With transition-state theory on optB88-vdW//r2SCAN+rVV10, we obtain for H2 adsorbed on methylated a-SiO2 (SiOCH model, 2.8 Si-CH3/nm², 1.4 OH/nm²) after the reaction O-H* + MoOCl4 → O-MoOCl3* + HCl (1.45 nm² cell) (remark: not checked against measurements; one patch of a glass that a learned potential made; the reference surface relaxed to a lower form; the slab may have a lower form) an activation energy for molecular desorption from the Arrhenius equation at 250 °C of 0.02 eV, a lg(k_des/s⁻¹), molecular desorption, T = 150 °C of 12.1, a lg(k_des/s⁻¹), molecular desorption, T = 250 °C of 12.2, a lg(k_des/s⁻¹), molecular desorption, T = 350 °C of 12.2 and a lg(k_des/s⁻¹), molecular desorption, T = 450 °C of 12.2. With transition-state theory on optB88-vdW//r2SCAN+rVV10, we obtain for RuO4 adsorbed on a full inhibitor layer of acetylacetone (enol) (bound by Hacac → C5H7O2* + ½ H2; 2.5 per nm²), less one molecule per cell, on clean (0001) surface of ruthenium (1.57 nm² cell) (remark: not checked against measurements; with estimated vibrations) an activation energy for molecular desorption from the Arrhenius equation at 250 °C of 4.10 eV, a lg(k_des/s⁻¹), molecular desorption, T = 150 °C of -31.2, a lg(k_des/s⁻¹), molecular desorption, T = 250 °C of -21.8 and a lg(k_des/s⁻¹), molecular desorption, T = 350 °C of -15.5. Calculations on pinacolborane adsorbed on non-crystalline Si3N4 with 4.3 surface NH2 and 4.3 surface NH per square nanometer (1.16 nm² cell) with transition-state theory on r2SCAN+rVV10 (remark: not checked against measurements; one patch of a glass that a learned potential made; the slab has a lower form) yield an activation energy for molecular desorption from the Arrhenius equation at 250 °C of 0.83 eV, a log10(A_des / s⁻¹) for molecular desorption at 250 °C of 18.3, a lg(k_des/s⁻¹), molecular desorption, T = 150 °C of 8.4, a lg(k_des/s⁻¹), molecular desorption, T = 250 °C of 10.3, a lg(k_des/s⁻¹), molecular desorption, T = 350 °C of 11.6 and a lg(k_des/s⁻¹), molecular desorption, T = 450 °C of 12.5. Calculations on trichloro(propyl)silane adsorbed on clean (110) surface of tungsten (1.13 nm² cell) with transition-state theory on optB88-vdW//r2SCAN+rVV10 (remark: not checked against measurements) yield an activation energy for molecular desorption from the Arrhenius equation at 250 °C of 0.81 eV, a lg(k_des/s⁻¹), molecular desorption, T = 150 °C of 7.9, a lg(k_des/s⁻¹), molecular desorption, T = 250 °C of 9.8, a lg(k_des/s⁻¹), molecular desorption, T = 350 °C of 11.0 and a lg(k_des/s⁻¹), molecular desorption, T = 450 °C of 11.9.